DFT-r2SCAN predicts that a W3Ti gate electrode on amorphous HfO2 (remark: a learned potential made the glass; this method failed a lab check: effective work function on HfO₂) has an effective work function of 3.80 eV.
r2SCAN+rVV10 predicts that cubic ZrO2(110)/cubic C(110) has a shortest distance across of 1.47 Å.
a dielectric-dependent hybrid + spin-orbit coupling predicts that β-AlIn0.5Ga0.5O3/β-Al0.25In0.5Ga1.25O3 on β-AlIn0.5Ga0.5O3(010) has an electron barrier from the first layer into the second of -0.358 eV, a computed first layer's gap of 5.14 eV and a computed second layer's gap of 4.58 eV.
HSE06 with r2SCAN's spin-orbit shift predicts that LaOI/ZrS2 bilayer has a computed lower sheet's gap of 1.98 eV and a computed upper sheet's gap of 4.50 eV.
r2SCAN+rVV10 with HSE06 band edges predicts that the chalcopyrite CuAlTe2(110)/rhombohedral KSmS2(10-14) heterojunction (remark: 4f levels left out) has a valence offset (film less substrate) of 1.91 eV and a conduction offset (film less substrate) of 0.926 eV.
r2SCAN+rVV10 predicts that the nickel telluride Ni3Te2 (P21/m, No. 11) has a bulk modulus of 88 GPa.
r2SCAN+rVV10 with HSE06 band edges predicts that a fcc Cu(111)/cubic Xe(111) stack (remark: this method failed a lab check: a barrier's change between two metals on one substrate) has an electron barrier of 3.18 eV and a hole barrier of 3.79 eV.
r2SCAN+rVV10 with HSE06 band edges predicts that In2Se3-oct/WS2 bilayer has an electron barrier from the lower sheet into the upper of -1.45 eV.
r2SCAN+rVV10 gives Ag(111) on NbC(001) (rock salt structure) a work of separation of 1.62 J/m², a work of adhesion (at most twice the metal's surface energy) of 1.62 J/m², a contact angle of 72.2 degrees and a spacing of 2.62 Å.
derived from HSE06 and from an estimate of the branch point (r2SCAN) predicts that the strontium calcium oxide SrCa2O3 (Immm, No. 71) has a shifted height of the branch point above the conduction-band bottom of -1.863 eV.
r2SCAN+rVV10 with HSE06 band edges predicts that the hexagonal CdS(10-10)/rhombohedral CaGa2As2(11-20) heterojunction has a valence offset (film less substrate) of -2.61 eV and a conduction offset (film less substrate) of -0.819 eV.
r2SCAN+rVV10 predicts that cubic Fe(110)/tetragonal AlGaAs2(100) [zincblende (110)] (remark: this method failed a lab check: work of separation) has a work of separation of 2.67 J/m².
DFT-r2SCAN gives MgNi on amorphous ZrO2 (remark: a learned potential made the glass) a work function of the parted electrode of 3.43 eV and a unrelaxed work of separation of 2.16 J/m².
r2SCAN+rVV10 gives P42/mnm IrO2(110) on Pmn21 Cu2ZnSiS4(110) a shortest distance across of 1.91 Å and an interface dipole of 1.07 eV.
r2SCAN+rVV10 with HSE06 band edges predicts that the cubic Li2S(110)/cubic BaSnO3(110) heterojunction has a valence offset (film less substrate) of 2.15 eV and a conduction offset (film less substrate) of 3.89 eV.
r2SCAN+rVV10 gives rhombohedral YI3(0001)/hexagonal MoTe2(0001) a work of separation of 0.218 J/m², a shortest distance across of 3.92 Å and an interface dipole of -0.0604 eV.
DFT-r2SCAN predicts that a (100)-oriented surface of calcium titanium oxide Ca6TiO8 (Fm-3m, No. 225) has a surface energy of 0.74 J/m2.
r2SCAN+rVV10 predicts that D8m V5Si3(100)/orthorhombic SrCaGe(100) has a shortest distance across of 2.52 Å and an interface dipole of 1.87 eV.
r2SCAN+rVV10 predicts that B2 HoRh(110)/cubic KBr(100) (remark: this method failed a lab check: work of separation) has a work of separation of 0.441 J/m².
r2SCAN+rVV10 gives P63/mmc MoTe2(0001) on Fm-3m K2Se(111) a work of separation of 0.227 J/m², a shortest distance across of 3.48 Å and an interface dipole of 0.860 eV.
r2SCAN+rVV10 predicts that rhombohedral PtTe(0001)/tetragonal ZnP2(001) has a shortest distance across of 2.65 Å and an interface dipole of 0.342 eV.
a dielectric-dependent hybrid + spin-orbit coupling predicts that the Ag0.5K0.5NbO3–BaTiO3 heterointerface, pseudomorphic on SrTiO3(001) (remark: this method failed a lab check: barrier for electrons) has an electron barrier from the first layer into the second of 0.503 eV.
r2SCAN+rVV10 with HSE06 band edges gives the monoclinic SrGa4O7(001)/cubic Ag2O(110) heterojunction a valence offset (film less substrate) of -1.84 eV and a conduction offset (film less substrate) of 1.50 eV.
r2SCAN+rVV10 with HSE06 band edges gives a cubic TaN(100)/cubic In2O3(100) stack (remark: this method failed a lab check: a barrier's change between two metals on one substrate) an electron barrier of -0.426 eV and a hole barrier of 3.03 eV.
r2SCAN+rVV10 with HSE06 band edges predicts that R-3 BiI3(0001) on P63/mmc LaSeF(0001) has a valence offset (film less substrate) of -2.21 eV and a conduction offset (film less substrate) of -2.66 eV.
r2SCAN+rVV10 gives hexagonal Mg3BN3(10-10)/tetragonal HfO2(100) a work of separation of 2.02 J/m², a shortest distance across of 1.98 Å and an interface dipole of -0.549 eV.
r2SCAN with HSE06 band edges predicts that the Yb3Si5/SiGe(100) metal-semiconductor junction has an electron barrier of 0.309 eV and a hole barrier of 0.725 eV.
r2SCAN with HSE06 band edges gives the Cd/CdTe(001) metal-semiconductor junction (remark: this method failed a lab check: a barrier's change between two contacts on one III–V crystal; this method failed a lab check: a barrier's change between two nitrides or other such compounds on Si or Ge) an electron barrier of 0.179 eV and a hole barrier of 1.06 eV. In experiments on Cd on CdTe, the Schottky barrier for holes is 1.18 eV.
DFT-r2SCAN predicts that the scandium oxide Sc5O2 (C2/c, No. 15) has a shear modulus of 64 GPa and a Young's modulus of 160 GPa.
HSE06 + spin-orbit coupling predicts that the InSb0.3125As0.6875–InAs0.125P0.5625Sb0.3125 heterointerface, pseudomorphic on GaSb(001) (remark: a layer has next to no gap) has an electron barrier from the first layer into the second of 0.220 eV and a hole barrier from the first layer into the second of 0.219 eV.
r2SCAN+rVV10 predicts that rhombohedral CaCN2(11-20)/perovskite YScO3(001) has a work of separation of 1.51 J/m², a shortest distance across of 2.18 Å and an interface dipole of -1.08 eV.
r2SCAN+rVV10 predicts that P63/mmc LaSeF(0001) on P63/mmc Sc2O2S(0001), fit 2 has a work of separation of 0.450 J/m², a shortest distance across of 2.06 Å and an interface dipole of -0.192 eV.